Calculations on monoclinic HgFeO (C2/m, No. 12) with mBEEF yield a magnetic moment of 1.11 Bohr magnetons per atom. Calculations on the (110) surface of Mg3Gd (Fm-3m) (5.1 Å film) with optB86b-vdW+U+SOC (remark: not the ground state) yield a magnetic moment of 1.86 Bohr magnetons per atom.